Simulation summary

| crystal | symmetry | case | method | result | measured |
|---|---|---|---|---|---|
| AlAsO₄ (aluminum arsenate) | No. 13 | - | r²SCAN | ρ 5.22 g/cc; decomposition energy (negative if stable) 34 meV atom⁻¹; cohesive energy 5.11 eV atom⁻¹ | AlAsO4 (alarsite, P3121): density = 3.32 g/cm³ |
| Cu2 Hf1 O3 | No. 185 | - | r2SCAN+U | shear modulus of elasticity 29 GPa; modulus of elasticity 81 GPa | - |
| Be1 C1 N2 | No. 122 | - | r2SCANh | formation enthalpy -0.53 eV atom⁻¹ | - |
| S1 Te8 | No. 5 | - | r2SCAN+rVV10 | formation enthalpy 0.01 eV atom⁻¹ | - |
| Mo6 S8 Ti1 | No. 1 | - | r²SCAN | B0 97 GPa | - |
| Na1 Nb1 S2 | No. 194 | - | r2SCAN+rVV10 | ρ 4.25 g/cc; decomposition energy (negative if stable) 5 meV atom⁻¹; cohesive energy 4.96 eV atom⁻¹ | - |
| Al4 Ir3 Os1 | No. 123 | - | derived from the Boltzmann equation for a metal (on r2SCAN's electron-phonon coupling, with PBEsol's spin-orbit correction) | κel(300 K) 198 W m⁻¹ K⁻¹ | - |
| K2 Pd1 Te1 | No. 63 | - | r2SCAN+rVV10 | V/N 30.4 Å³/atom | - |
| Ca2Lu3Zn2N5 | I4/mmm | - | r2SCAN, from the Fermi surface | average plasma frequency ωp 3.17 eV | - |
| (NO)F·4HF | No. 9 | - | r2SCAN+rVV10 | shear modulus of elasticity 7 GPa; modulus of elasticity 19 GPa | - |
| In2 Sb2 Sn1 Te2 | No. 166 | spin-restricted | r²SCAN | ρ 6.46 g/cc; total DOS at the Fermi energy 0.173 per eV per atom | - |
| Hf4 Mo1 N2 | No. 139 | - | r²SCAN | V/N 15.1 Å³/atom | - |
| Al3 Mg1 Pd4 | No. 139 | - | r²SCAN | V/N 14.5 Å³/atom | - |
| Ge1 Ta3 (112) | No. 63 | - | r²SCAN | workfunction 4.58 eV | - |
| Re1 W1 (113) | No. 129 | - | r²SCAN | specific surface energy 3.49 J m⁻² | - |
| CaGa2Al2As4 | P-3m1 | - | r²SCAN | ρ 4.29 g/cc; decomposition energy (negative if stable) 26 meV atom⁻¹; cohesive energy 3.62 eV atom⁻¹ | - |